The band of the Ru-C stretch of CH bonded to two C and Ru (mixed with the antisymmetric Hf-O stretch of O bonded to three Hf and Ru; symmetric Hf-O stretch of O bonded to two Hf and Ru; one mode per cell) at the reacting site after the step O-H* + RuCp2 → O-Ru(C5H5)* + CpH on hydroxylated m-HfO2(-111) surface (OH coverage: 2.3 nm⁻² terminal, 2.3 nm⁻² bridging) (supercell cross-section 1.3 nm²) was studied in PBEsol (remark: not checked against measurements; the product may have lower forms; less sure, as it couples to atoms that were held; rough, from few k-points), where its per-cell infrared absorption intensity summed over x and y in the surface plane equals 130 km/mol.
Within rev-vdW-DF2, the band of the antisymmetric deformation of CH3 bonded to Al (2 modes per cell) at the reacting site before the step O-AlMe(OiPr)* + H2O → O-Al(OH)(OiPr)* + CH4 (earlier: AlMe2(OiPr) monomer binds at O-H and loses Me as CH4) on a-InGaZnO4 (6.9 OH/nm²) (supercell cross-section 1.2 nm²) (remark: not checked against measurements; one small patch, and a learned potential made the glass) is found to have a per-cell infrared absorption intensity for light polarized normal to the surface of 0.0 km/mol.
The band of the Hf-Cl stretch of Cl bonded to Hf (2 modes per cell) at the reacting site after the step O-H* + HfCl4 → O-HfCl3* + HCl on OH/H-terminated AlN(10-10) (one OH on each surface Al, one H on each surface N) (supercell cross-section 0.9 nm²) was studied in PBEsol (remark: not checked against measurements; the product may have lower forms; less sure, as it couples to atoms that were held), where its per-cell infrared absorption intensity for light polarized normal to the surface equals 30 km/mol.
Within PBEsol, the band of the O-H stretch of weakly hydrogen-bonded OH bonded to Si (2 modes per cell) at the reacting site before the step O-HfCl3* + N2H4 → O-HfCl2(NHNH2)* + HCl (earlier: HfCl4 binds at O-H and loses Cl as HCl) on α-cristobalite SiO2(101) surface with 4.9 single silanol groups per nm² (supercell cross-section 1.6 nm²) (remark: not checked against measurements; rough, from few k-points) is found to have a per-cell infrared absorption intensity summed over x and y in the surface plane of 640 km/mol.
The band of the Si-H stretch of SiH bonded to three Si (2 modes per cell) beside the reacting site before the step SiHCl3(g) → SiHCl2* + Cl* (at two bonded surface atoms (bare Ge and bare Ge)) on otherwise hydrogen-covered silicon (110) face (supercell cross-section 1.3 nm²) was studied in r2SCAN+rVV10 (remark: not checked against measurements), where its per-cell infrared absorption intensity for light polarized normal to the surface equals 15 km/mol.
Within PBEsol, the band of the umbrella of CH3 bonded to C (one mode per cell) at the reacting site after the step N-H* + Ru(EtCp)(dmpd) → N-Ru(EtCp)* + Hdmpd (dmpd = 2,4-dimethylpentadienyl) on β-Si3N4(0001) with 6.0 NH2/nm² and 6.0 NH/nm² (supercell cross-section 1.5 nm²) (remark: not checked against measurements; the product may have lower forms) is found to have a per-cell infrared absorption intensity for light polarized normal to the surface of 1.1 km/mol.
The band of the skeletal bend at CH bonded to two C and Ir (mixed with the bend of IrH bonded to 9 Ir; the 3rd highest in wavenumber of 3 such; 2 modes per cell) at the reacting site before the step C5H5* + H* → CpH (earlier: CpH dissociates at a bond to H) on bare Ir(111) (1.0 nm² cell) was studied in PBEsol (remark: not checked against measurements), where its per-cell infrared absorption intensity for light polarized normal to the surface equals 0.0 km/mol.
The band of the antisymmetric Ge-H stretch of GeH3 bonded to Ge (2 modes per cell) at the reacting site after the step GeH4(g) → GeH3* + H* (at the two atoms of one dimer (bare Ge and bare Ge)) on clean Ge(001)-2×1 (2.6 nm² cell) was studied in rev-vdW-DF2 (remark: not checked against measurements; the product may have lower forms), where its per-cell infrared absorption intensity for light polarized normal to the surface equals 19 km/mol.
The band of the Ru-W stretch of W bonded to four F and three Ru (mixed with the Ru-F stretch of F bonded to Ru and W; one mode per cell) at the reacting site after the step WF5* → WF4* + F* (earlier: WF6 dissociates at its bond to F) on adsorbate-free Ru(0001) (supercell cross-section 1.0 nm²) was studied in r2SCAN+rVV10 (remark: not checked against measurements; the product may have lower forms), where its per-cell infrared absorption intensity for light polarized normal to the surface equals 8.7 km/mol.
The band of the O-H stretch of hydrogen-bonded OH bonded to two Al (the higher in wavenumber of 2 such; one mode per cell) at the reacting site before the step O-SiMe3* + TiCl4 → O-TiCl3* + SiMe3Cl (earlier: SiMe3(NMe2) binds at O-H and loses NMe2 as HNMe2) on hydroxylated α-Al2O3(0001) surface with 15.3 bridging OH groups per nm² (supercell cross-section 1.4 nm²) was studied in PBEsol (remark: not checked against measurements), where its per-cell infrared absorption intensity for light polarized normal to the surface equals 130 km/mol.
Within r2SCAN+rVV10, the band of the bend of CH bonded to two C and two Mo (mixed with the C-C stretch of CH bonded to two C and two Mo; the 6th highest in wavenumber of 7 such; 4 modes per cell) at the reacting site before the step C5H5* → C5H4* + H* (earlier: Cp is adsorbed alone) on adsorbate-free Mo(110) (supercell cross-section 1.1 nm²) (remark: not checked against measurements) is found to have a per-cell infrared absorption intensity for light polarized normal to the surface of 1.6 km/mol.